Q: What does LAK on r2SCAN geometries give for an O atom (neighbours Zn at 1.95 Å (which has 4 O), Zn at 1.99 Å (5 O), In at 2.04 Å (5 O); 4.35 Å from the defect) at an O vacancy (charge +1; the missing O was bonded to 3 In and 1 Ga; nearest metals Ga at 2.2 Å, In at 2.3 Å, In at 2.4 Å, In at 2.8 Å and In at 3.0 Å) in low-density a-InGaZnO₄ model with ρ = 5.53 g·cm⁻³ (remark: not checked against measurements; a learned potential made the glass; this form is never the stable one in HSE06)?
A: The Fermi contact coupling A_iso of ¹⁷O is -36.8 MHz, the smallest-magnitude ¹⁷O A-tensor principal component is -20.2 MHz, the principal ¹⁷O HFCC (middle in magnitude) is -21.0 MHz and the principal ¹⁷O hyperfine coupling constant of largest magnitude is -69.1 MHz.